According to the study of a molecule's splitting in DFT (r²SCAN, on a path from the gas that only a learned potential relaxed), the (001) facet of Ni6WNb (Pmm2) (remark: on the second side of (001)) has a barrier to splitting gaseous H2S in r2SCAN of 0.00 eV.

According to r²SCAN, quadruple perovskite V4Cu3YO12 has a net magnetic moment of 0.1 μB/atom.

According to r²SCAN+rVV10, HfTe4 (P21/m) has a computed band gap of 0.4 eV.

At the LDA level, CsCl-type PdHf shows a volume of 17 Å³/atom.

At the r²SCAN level, the (10-10) surface of Na6CuGe2 (R-3m) shows a work function of 2.4 eV.

According to DD-r²SCANH with spin-orbit coupling, Zr3Y4O12 (P-1) has a computed band gap of 6.8 eV.

At the r²SCAN with the RPA's correction level, a neutral vacant O site (Va_O) in orthorhombic perovskite NbSrO3 shows an energy of a vacancy of the most electronegative element with the RPA's correction of 6.48 eV.

At the r²SCAN+rVV10 level, Cd3BeTe4 (P-43m) shows a density of 5.71 g/cm³, an energy above competing phases of 30 meV/atom and a cohesive energy of 2.71 eV/atom.